DFT results

Within DFT (r2SCAN), BaIrF6 (barium hexafluoroiridate(IV)) [R-3m] is found to have a cell parameter a of 7.494 Å, a length of lattice vector c of 7.250 Å, a ρ of 6.266 g/cm³ and a ⟨dNN⟩ of 2.049 Å.